First-principles data

[DFT (PBEsol)] Cd₂Hg₂MgTe₅ (space group I4̄m2, no. 119), +2% axial strain in the [001] direction: elastic strain energy = 0.946 meV/atom, longitudinal stress in uniaxial tension (+) or compression (−) = 0.459 GPa
[non-SCC DFTB (tight binding)] silicon dioxide (space group P1, no. 1), +2% axial strain in the [100] direction: elastic strain energy = 2.201 meV/atom, longitudinal stress in uniaxial tension (+) or compression (−) = 2.210 GPa
[PET-OMat-S (machine-learned potential)] CoGe₃Pd₂Ti₃ (space group Amm2, no. 38), -0.5% (001) biaxial strain: elastic strain energy = 0.530 meV/atom, average in-plane normal stress (+ tensile, − compressive) = -1.099 GPa
[DFT (PBEsol)] La₄O₇Pd (space group C2/m, no. 12), +1% axial strain in the [001] direction: elastic strain energy = 0.522 meV/atom, longitudinal stress in uniaxial tension (+) or compression (−) = 1.178 GPa
[GFN1-xTB (tight binding)] TiCo2NiSi5 (space group P3m1), +1.6% uniaxial strain along [11-20], other dimensions held: elastic strain energy = 2.423 meV/atom, longitudinal stress in uniaxial tension (+) or compression (−) = 3.197 GPa
[r2SCAN+D3(BJ)] C₁₈H₁₂F₄ (space group P1̄, no. 2), +2% axial strain in the [010] direction: elastic strain energy = 0.087 meV/atom, longitudinal stress in uniaxial tension (+) or compression (−) = 0.056 GPa
[DFT (r2SCAN)] O₆Pb₂ScTa (space group P4/mbm, no. 127), -1% axial strain in the [100] direction: elastic strain energy = 1.036 meV/atom, longitudinal stress in uniaxial tension (+) or compression (−) = -2.276 GPa
[SevenNet-0 (machine-learned potential)] PbSi₅ (space group Fmm2, no. 42), -2% axial strain in the [100] direction: elastic strain energy = 2.046 meV/atom, longitudinal stress in uniaxial tension (+) or compression (−) = -1.284 GPa
[GFN1-xTB (tight binding)] ST12 germanium, -1.5% (100) biaxial strain: elastic strain energy = 3.964 meV/atom, average in-plane normal stress (+ tensile, − compressive) = -1.944 GPa
[rigid-ion Morse (force field)] cubic SrTiO3 (space group Pm-3m), -1.2% biaxial strain in the (111) plane: elastic strain energy = 4.238 meV/atom, average in-plane normal stress (+ tensile, − compressive) = -4.787 GPa
[PET-OMat-S (machine-learned potential)] silver aluminum oxide (space group P6₃/mmc, no. 194), shear strain of +1.2% between the [112̄0] and [11̄00] directions: elastic strain energy = 0.530 meV/atom, τ = 1.239 GPa
[DFT (LDA)] SiSn (space group P6₃mc, no. 186), +3% (0001) biaxial strain: elastic strain energy = 20.41 meV/atom, average in-plane normal stress (+ tensile, − compressive) = 3.894 GPa
[DFT (LDA)] BaRh₃Zn₂ (space group P6/mmm, no. 191), -3.6% (0001) biaxial strain: elastic strain energy = 36.55 meV/atom, average in-plane normal stress (+ tensile, − compressive) = -9.979 GPa
[DFT (PBEsol)] Cd₄Hg₂SSeTe₄ (space group C222, no. 21), -0.5% (001) biaxial strain: elastic strain energy = 0.213 meV/atom, average in-plane normal stress (+ tensile, − compressive) = -0.190 GPa
[EAM (force field)] Ta₅Ti₂ (space group I4/mmm, no. 139), -1.2% (100) biaxial strain: elastic strain energy = 2.628 meV/atom, average in-plane normal stress (+ tensile, − compressive) = -1.941 GPa
[DFT (LDA)] zinc blende indium(III) antimonide (space group F4̄3m, no. 216), +1.6% (110) biaxial strain: elastic strain energy = 4.435 meV/atom, average in-plane normal stress (+ tensile, − compressive) = 1.374 GPa
[MS0] Ce2O2Cl5 (space group Cmmm), -0.75% biaxial strain in the (010) plane: elastic strain energy = 1.499 meV/atom, average in-plane normal stress (+ tensile, − compressive) = -1.107 GPa
[MACE-MPA-0 (machine-learned potential)] BaCuOS (space group Pmmm, no. 47), +0.75% axial strain in the [001] direction: elastic strain energy = 0.201 meV/atom, longitudinal stress in uniaxial tension (+) or compression (−) = 0.414 GPa
[DFT (PBEsol)] Mg₄O₈SnTi (space group P1̄, no. 2), (001) plane strained biaxially by -1.5%, remaining dimensions unchanged: elastic strain energy = 6.235 meV/atom, average in-plane normal stress (+ tensile, − compressive) = -5.254 GPa
[PET-MAD-S 1.6 (machine-learned potential)] RbLi3S2 (space group C2/m), +1.5% biaxial strain in the (100) plane: elastic strain energy = 1.329 meV/atom, average in-plane normal stress (+ tensile, − compressive) = 0.675 GPa
[MACE-MPA-0 (machine-learned potential)] AuIn₄Pd₅ (space group P4/mmm, no. 123), +3% (100) biaxial strain: elastic strain energy = 2.736 meV/atom, average in-plane normal stress (+ tensile, − compressive) = 0.978 GPa
[r2SCAN+D3(BJ)] Br₂ClTi (space group Amm2, no. 38), +1% (100) biaxial strain: elastic strain energy = 0.107 meV/atom, average in-plane normal stress (+ tensile, − compressive) = 0.269 GPa
[DFT (PBEsol)] Al₂Ga₃InN₆ (space group C222, no. 21), -2% (001) biaxial strain: elastic strain energy = 7.274 meV/atom, average in-plane normal stress (+ tensile, − compressive) = -5.127 GPa
[vdW-DF-C09] NaGaTe2 (space group P-4m2), -0.5% biaxial strain in the (001) plane: elastic strain energy = 0.313 meV/atom, average in-plane normal stress (+ tensile, − compressive) = -0.303 GPa
[DFT (PBEsol)] delafossite CuLaO₂ (space group R3̄m, no. 166), +0.8% (101̄0) biaxial strain: elastic strain energy = 1.234 meV/atom, average in-plane normal stress (+ tensile, − compressive) = 1.526 GPa
[PET-OMat-S (machine-learned potential)] Mo2IrAg2Pt3 (space group Pmm2), -1% uniaxial strain along [001]: elastic strain energy = 1.428 meV/atom, longitudinal stress in uniaxial tension (+) or compression (−) = -2.479 GPa
[HSE06+D3(BJ)] laitakarite (Bi₄Se₃), (101̄0) plane strained biaxially by +2%, remaining dimensions unchanged: elastic strain energy = 7.420 meV/atom, average in-plane normal stress (+ tensile, − compressive) = 1.940 GPa
[PET-MAD-S 1.6 (machine-learned potential)] Y4Ir7Pb6 (space group Im-3m), +1% uniaxial strain along [001], other dimensions held: elastic strain energy = 1.297 meV/atom, longitudinal stress in uniaxial tension (+) or compression (−) = 2.050 GPa
[DFT (LDA)] gallium(III) phosphide (space group R3̄m, no. 166), shear strain of +3% between the [112̄0] and [11̄00] directions: elastic strain energy = 3.195 meV/atom, τ = 1.727 GPa
[rev-vdW-DF2] Ge₂Sb₂Se₅ (space group P3̄m1, no. 164), -0.5% axial strain in the [11̄00] direction: elastic strain energy = 0.143 meV/atom, longitudinal stress in uniaxial tension (+) or compression (−) = -0.315 GPa
[PET-OMat-S (machine-learned potential)] Br₅Li₂Ni (space group Cm, no. 8), +0.8% (010) biaxial strain: elastic strain energy = 0.197 meV/atom, average in-plane normal stress (+ tensile, − compressive) = 0.139 GPa
[MS2] AlGeHSr (space group P3m1, no. 156), +1% (101̄0) biaxial strain: elastic strain energy = 1.106 meV/atom, average in-plane normal stress (+ tensile, − compressive) = 1.047 GPa